First-principles data

| Compound | Space group | Theory | Spin-spiral energy gain over the lowest collinear state [meV per magnetic atom] | Turn angle per unit length of the magnetic spiral [° per nm] | Canting angle from collinear alignment of the spin spiral's closest spins that rotate relative to each other [deg] | Fraction of the spin-twist energy cost canceled by competing exchange interactions [%] |
|---|---|---|---|---|---|---|
| K2MnSe2 | Ibam | r2SCAN | 0.0 | 0 | 0.00 | 100 |